r2SCAN on r2SCAN+rVV10 geometries run on OH-terminated amorphous HfO2 (6.7 OH nm⁻²), O atom (bonded to C and Al, and to Hf of the surface) of intact adsorbed AlMe2(OiPr), coverage 0.84 per nm² (remark: one small patch, and a learned potential made the glass) finished: Bader charge of O (ground state) = -1.37 e, Bader charge of O (with the core hole, counting its charge) = -0.80 e, adsorbate's gain of Bader electrons with the core hole (which overstates the charge transfer) = 0.17
r2SCAN on r2SCAN+rVV10 geometries run on dehydrated amorphous SiO2 surface exposing strained silicon atoms and bearing 1.4 free OH groups per square nanometer, O atom (bonded to H and C, and to Si of the surface) of intact adsorbed BuOH, coverage 0.69 per nm² (remark: one small patch, and a learned potential made the glass; the surface is metastable, as it has a lower form) finished: Bader charge of O (ground state) = -1.28 e, Bader charge of O (with the core hole, counting its charge) = -0.82 e, adsorbate's gain of Bader electrons with the core hole (which overstates the charge transfer) = 0.15
r2SCAN run on scandium trialuminide (Al3Sc) (Pm-3m), O at a vacancy trap on the Sc sublattice, O next to 3 Al finished: Bader charge of O = -1.79 e, Bader volume of O = 14.3 Å³
r2SCAN run on Cu2O (Pn-3m), N on O's site, charge -1, atom: O with 4 Cu at 1.83 to 1.87 Å, 3.7 Å from the defect finished: Bader charge of O (ground state) = -1.11 e, change in the Bader charge of O (from the perfect crystal) = -0.01 e
r2SCAN on r2SCAN+rVV10 geometries run on clean monoclinic ZrO2(-111) slab, surface O atom (bonded to H and 2 Zr; 0.1 Å above the adsorbate-free surface's top heavy atom) beside reacted acetylacetone (enol) (split into C5H7O2 (on Zr) and H (on O)), coverage 0.75 per nm² (remark: other products may be lower) finished: Bader charge of O (ground state) = -1.32 e, Bader charge of O (with the core hole, counting its charge) = -0.81 e
r2SCAN on r2SCAN+rVV10 geometries run on Ir(111), with a quarter layer of O in fcc hollows (2×2), O atom (bonded to C; O-C 1.20 Å) of intact adsorbed CoCp(CO)2, coverage 0.98 per nm² (remark: partly dissociated, with a bond stretched by over 18%; at best metastable, as a reacted form is lower; a bond of the surface opens) finished: Bader charge of O (ground state) = -1.15 e, Bader charge of O (with the core hole, counting its charge) = -0.73 e, adsorbate's gain of Bader electrons with the core hole (which overstates the charge transfer) = 0.76
r2SCAN on r2SCAN+rVV10 geometries run on bare W(110) surface, O atom (in CO; bonded to C, and to W of the surface) of reacted CO2 (split into CO (on W) and O (on W)), coverage 0.88 per nm² (remark: other products may be lower) finished: Bader charge of O (ground state) = -1.16 e, Bader charge of O (with the core hole, counting its charge) = -0.76 e, adsorbate's gain of Bader electrons with the core hole (which overstates the charge transfer) = 0.87
r2SCAN on r2SCAN+rVV10 geometries run on (2×2)-O/Ru(0001) (0.25 ML, hcp hollow), surface O atom (bonded to C of the adsorbate; 1.9 Å above the adsorbate-free surface's top heavy atom) beside reacted CF (split into CO (with O from the slab, on Ru) and F (on Ru)), coverage 0.99 per nm² (remark: other products may be lower) finished: Bader charge of O (ground state) = -1.13 e, Bader charge of O (with the core hole, counting its charge) = -0.71 e
r2SCAN on r2SCAN+rVV10 geometries run on clean α-Al2O3(0001) surface, O atom (in CHO2; bonded to C; accepting an H bond from O) of reacted HCOOH (split into CHO2 (on Al) and H (on O)), coverage 0.73 per nm² (remark: other products may be lower) finished: Bader charge of O (ground state) = -1.23 e, Bader charge of O (with the core hole, counting its charge) = -0.69 e, adsorbate's gain of Bader electrons with the core hole (which overstates the charge transfer) = 0.12
r2SCAN on r2SCAN+rVV10 geometries run on hydrogen-passivated Si0.5Ge0.5(100)-2×1 surface (one H on each dimer atom), O atom (in C3H7O; bonded to C, and to Si of the surface) of reacted acetone (turned into C3H7O (with H from the slab, on Si)), coverage 0.82 per nm² (remark: one random arrangement of the alloy; other products may be lower) finished: Bader charge of O (ground state) = -1.39 e, Bader charge of O (with the core hole, counting its charge) = -0.81 e, adsorbate's gain of Bader electrons with the core hole (which overstates the charge transfer) = 0.22
r2SCAN run on HfZrO4 (Pc), vacancy of Hf, polar orthorhombic phase, Hf and Zr in alternate (001) planes, charge -4 finished: Bader charge of O (one atom 2.2 Å from the defect's centre) = -1.22 e, Bader charge of O (mean over 2 atoms 2.3 Å from the defect's centre) = -1.25 e, Bader charge of O (mean over 2 atoms 2.4 Å from the defect's centre) = -1.28 e, Bader charge of O (mean over 2 atoms 2.5 Å from the defect's centre) = -1.25 e, Bader charge of Zr (mean over 2 atoms 3.3 Å from the defect's centre) = 2.66 e, Bader charge of O (one atom 3.3 Å from the defect's centre) = -1.32 e
r2SCAN on r2SCAN+rVV10 geometries run on TiN(111) slab capped by a complete O plane in place of the next N plane, with one O–H bond per three capping O atoms, surface O atom (bonded to 3 Ti; accepting an H bond from F; 0.1 Å below the adsorbate-free surface's top heavy atom; one of 2 alike) beside reacted hexafluorobutadiene (split into C4HF5 (with H from the slab, with no bond to the surface) and HF (with H from the slab, with no bond to the surface)), coverage 1.08 per nm² (remark: an idealized termination; other products may be lower) finished: Bader charge of O (ground state) = -1.23 e, Bader charge of O (with the core hole, counting its charge) = -0.81 e